atomic O adsorbed on bare Ir(111), coverage 0.98 per nm²
functional: vdW-DF2
minimum O-Ir distance between adsorbate O and surface Ir: 2.08 angstrom